First-principles data

According to r2SCAN+rVV10, TiO$_2$ in the anatase structure (pseudomorphic (112) layer, equibiaxial strain +3%, crystal symmetry C2/c) (remark: not checked against measurements) has a calculated bandgap energy of 2.50 eV. According to binary-encounter-Bethe (BEB) theory on Hartree-Fock orbitals with an ωB97M-V threshold, gaseous O2 (name: oxygen) (remark: not checked against measurements; its ionization threshold is unsure) has an electron-impact TICS at 200 eV of 2.42 Å², an electron-impact TICS at 500 eV of 1.58 Å² and an electron-impact TICS at 1000 eV of 1.00 Å². At the PBE0-D3(BJ)//ωB97X-D3(BJ) level, the gas-phase dissociation ZnEt(SiMe3) → ZnEt + SiMe3 (remark: not checked against measurements) shows a bond dissociation energy at 0 K of 2.71 eV. At the HSE06-D3(BJ)//r2SCAN+rVV10 level, the reaction C3H9OSi* + H* → C3H10OSi at a full inhibitor layer of (dimethylamino)trimethylsilane (bound by SiMe3(NMe2) + H* → SiC3H9* + C2H7N; 2.8 per nm²) on model native oxide of Cu: Cu$_2$O(100), bridging OH coverage 5.6 per nm² (1.43 nm² periodic slab model) (remark: r2SCAN+rVV10 missed its lab check on layers' densities and losses) shows an energy of reaction to the adsorbed products of 2.25 eV, an energy of reaction to the separated products of 3.81 eV and a desorption energy E$_{des}$ of the gas-phase product of 1.56 eV. According to PBEsol (partly with r2SCAN force constants) + T-matrix and Boltzmann transport, Re on Ga's site in zinc-blende GaAs [F-43m] (neutral, 1e20 defects/cm³) (remark: the same calculation in r2SCAN missed its lab check; from a small supercell, whose images affect the defect strongly) has a loss of lattice thermal conductivity (LTC) at room temperature of 34 % and an excess thermal resistivity at room temperature of 14 m K/kW. According to ωB97M-V//ωB97X-D3(BJ), gaseous MoCl(NCMe)2⁻ (rearranged, anion of: bis(acetonitrile)chloromolybdenum) (remark: spin-contaminated) has a spin multiplicity of the ground state of 3. According to RPBE, a 6-atom Ru cluster on bare ZrN(100) (lowest form found, unreacted with the surface) (remark: the same calculation in r2SCAN+rVV10 missed its lab check; the program warned about an electronic state) has a −E$_{form}$ per atom of the adsorbed cluster, relative to isolated adatoms (positive = stable) of 0.62 eV, an energy cost of splitting off one atom as an isolated adatom of 0.42 eV, an energy per atom above the bulk-metal reference of 1.38 eV, a binding energy per atom relative to free atoms (positive = bound) of 4.59 eV, a fragmentation energy into adsorbed clusters of 4 and 2 atoms of 1.44 eV and a fragmentation energy into adsorbed clusters of 3 and 3 atoms of 1.23 eV. According to r2SCAN ΔSCF on r2SCAN+rVV10 geometries, a surface Ge atom (bonded to H and 2 Ge, and to Br of the adsorbate; level with the adsorbate-free surface's top heavy atom) beside reacted Br2 (split into Br (on Ge) and Br (on Si)) on Si$_{0.5}$Ge$_{0.5}$(100)-2×1 with 1 ML of H (one on every dimer atom) (areal coverage of 0.82 per square nanometer) (remark: its lab check passed, but had no case like this; one random arrangement of the alloy; a 3p hole stands in for the 3d one; other products may be lower) has a binding energy E$_b$ of the germanium 3d5/2 level with respect to the vacuum level of the surface without adsorbates (calibrated to one measured line) of 34.37 eV, a ΔBE(Ge 3d5/2) vs. the substrate peak of 0.74 eV, a Ge 3d5/2 BE shift from the substrate line (initial-state part only) of 0.42 eV and a screening component of the substrate-referenced germanium 3d5/2 binding-energy shift of 0.32 eV.